Computed values

Crystal  Case  Method  Remark  Lowest principal value of the elastic dipole (positive if it expands the crystal) (charge -2, Fermi level at the valence band top) [eV]  Middle principal value of the elastic dipole (positive if it expands the crystal) (charge -2, Fermi level at the valence band top) [eV]  Highest principal value of the elastic dipole (positive if it expands the crystal) (charge -2, Fermi level at the valence band top) [eV]
cubic yttrium oxide  oxygen interstitial (O_{i}), energetically preferred configuration in each charge state  HSE06  not checked against measurements  8.4  11.4  11.4